DFT results

- monoclinic SnTiF₆ (tin titanium fluoride) in C2/c, neutral H in an interstitial position, 48 atoms per supercell: HSE06 theoretical widest gap in the density of states around E_F 2.958 eV, theoretical energy separation between the highest filled and lowest empty states 0.135 eV, cell spin magnetic moment 1 Bohr magnetons, maximum local spin moment 0.392 Bohr magnetons